Simulation summary

At the r²SCAN level, Co8CN3 (C2/m) shows a mean density of states in a window of roughly ±0.4 eV centred on EF of 0.866 states/eV per atom and a Co2N–Co2C mixing energy (Pnnm endmembers as reference) of -7.523 meV atom⁻¹.
According to r²SCAN, a neutral V_{Cu} center in Ti5Cu2Al3 (P-1) (30-atom cell) has a mean density of states in a window of roughly ±0.4 eV centred on EF of 0.898 states/eV per atom.
At the TASK level, Sc substituting for Zr in ZrTiPd (P4/nmm) (1 in 8) shows a mean density of states in a window of roughly ±0.4 eV centred on EF of 0.692 states/eV per atom.
At the r²SCAN level, a neutral V_{Sr} center in Sr2Pd3AgBi4 (P-4m2) (30-atom cell) shows a mean density of states in a window of roughly ±0.4 eV centred on EF of 0.458 states/eV per atom.